Calculated properties

DFT-r2SCAN gives SnNi9Sb2 in P4/mmm a Ni 3d projected DOS at the Fermi level (states/eV per Ni atom) of 0.68, a Sn 5s projected DOS at the Fermi level (states/eV per Sn atom) of 0.012, a Sn 5p projected DOS at the Fermi level (states/eV per Sn atom) of 0.28, a Sb 5s projected DOS at the Fermi level (states/eV per Sb atom) of 0.015 and a Sb 5p projected DOS at the Fermi level (states/eV per Sb atom) of 0.49.
DFT-r2SCAN gives CrMgB4 in I-4m2 a Cr 3d projected DOS at the Fermi level (states/eV per Cr atom) of 0.85 and a B 2p projected DOS at the Fermi level (states/eV per B atom) of 0.097.
DFT-r2SCAN gives Zn4Co2Y3 in C2/m an Y 4d projected DOS at the Fermi level (states/eV per Y atom) of 0.62, a Co 3d projected DOS at the Fermi level (states/eV per Co atom) of 0.54 and a Zn 3d projected DOS at the Fermi level (states/eV per Zn atom) of 0.009.
DFT-r2SCAN gives Rh6NiV in I4/mmm a V 3d projected DOS at the Fermi level (states/eV per V atom) of 0.72, a Ni 3d projected DOS at the Fermi level (states/eV per Ni atom) of 0.74 and a Rh 4d projected DOS at the Fermi level (states/eV per Rh atom) of 1.15.
DFT-r2SCAN gives Sc8PtZn2 in C2/m a Sc 3d projected DOS at the Fermi level (states/eV per Sc atom) of 0.94, a Pt 5d projected DOS at the Fermi level (states/eV per Pt atom) of 0.29 and a Zn 3d projected DOS at the Fermi level (states/eV per Zn atom) of 0.024.
r2SCAN+rVV10 gives ZrAg3Br2Cl6 in C2/m an Ag 4d projected DOS at the Fermi level (states/eV per Ag atom) of 0.83, a Zr 4d projected DOS at the Fermi level (states/eV per Zr atom) of 0.14, a Br 4p projected DOS at the Fermi level (states/eV per Br atom) of 1.22 and a Cl 3p projected DOS at the Fermi level (states/eV per Cl atom) of 0.23.
DFT-r2SCAN gives ordered Ga0.75Al0.25 in Cmmm a Ga 4s projected DOS at the Fermi level (states/eV per Ga atom) of 0.12, a Ga 4p projected DOS at the Fermi level (states/eV per Ga atom) of 0.23 and an Al 3p projected DOS at the Fermi level (states/eV per Al atom) of 0.21.
DFT-r2SCAN predicts that NiMgLaGe2 in P4/nmm has a La 5d projected DOS at the Fermi level (states/eV per La atom) of 0.34, a La 4f projected DOS at the Fermi level (states/eV per La atom) of 0.067, a Ni 3d projected DOS at the Fermi level (states/eV per Ni atom) of 0.56, a Ge 4s projected DOS at the Fermi level (states/eV per Ge atom) of 0.035 and a Ge 4p projected DOS at the Fermi level (states/eV per Ge atom) of 0.27.
DFT-r2SCAN gives GaSrF6 in R-3m a Sr 4d projected DOS at the Fermi level (states/eV per Sr atom) of 0.008, a Ga 4s projected DOS at the Fermi level (states/eV per Ga atom) of 0.00, a Ga 4p projected DOS at the Fermi level (states/eV per Ga atom) of 0.006 and a F 2p projected DOS at the Fermi level (states/eV per F atom) of 0.74.
DFT-r2SCAN predicts that AgSrGe in Imm2 has a Sr 4d projected DOS at the Fermi level (states/eV per Sr atom) of 0.36, an Ag 4d projected DOS at the Fermi level (states/eV per Ag atom) of 0.032, a Ge 4s projected DOS at the Fermi level (states/eV per Ge atom) of 0.048 and a Ge 4p projected DOS at the Fermi level (states/eV per Ge atom) of 0.25.
DFT-r2SCAN predicts that Ga4Sc3Y in P4/mmm has an Y 4d projected DOS at the Fermi level (states/eV per Y atom) of 0.48, a Sc 3d projected DOS at the Fermi level (states/eV per Sc atom) of 0.59, a Ga 4s projected DOS at the Fermi level (states/eV per Ga atom) of 0.046 and a Ga 4p projected DOS at the Fermi level (states/eV per Ga atom) of 0.16.
DFT-r2SCAN gives ScZr4S8 in R-3m a Sc 3d projected DOS at the Fermi level (states/eV per Sc atom) of 0.50, a Zr 4d projected DOS at the Fermi level (states/eV per Zr atom) of 0.73 and a S 3p projected DOS at the Fermi level (states/eV per S atom) of 0.092.
DFT-r2SCAN predicts that Zn9La2Sr in R-3m has a Sr 4d projected DOS at the Fermi level (states/eV per Sr atom) of 0.73, a La 5d projected DOS at the Fermi level (states/eV per La atom) of 1.18, a La 4f projected DOS at the Fermi level (states/eV per La atom) of 0.14 and a Zn 3d projected DOS at the Fermi level (states/eV per Zn atom) of 0.011.
DFT-r2SCAN predicts that Pd9Cr2Mo in P4/mmm has a Mo 4d projected DOS at the Fermi level (states/eV per Mo atom) of 1.77, a Cr 3d projected DOS at the Fermi level (states/eV per Cr atom) of 1.51 and a Pd 4d projected DOS at the Fermi level (states/eV per Pd atom) of 0.66.
DFT-r2SCAN predicts that Au12Ba in I4/mmm has a Ba 5d projected DOS at the Fermi level (states/eV per Ba atom) of 0.30 and an Au 5d projected DOS at the Fermi level (states/eV per Au atom) of 0.063.
DFT-r2SCAN predicts that InMnSc2C in P4/mmm has a Sc 3d projected DOS at the Fermi level (states/eV per Sc atom) of 0.46, a Mn 3d projected DOS at the Fermi level (states/eV per Mn atom) of 0.34, an In 5s projected DOS at the Fermi level (states/eV per In atom) of 0.009, an In 5p projected DOS at the Fermi level (states/eV per In atom) of 0.30 and a C 2p projected DOS at the Fermi level (states/eV per C atom) of 0.044.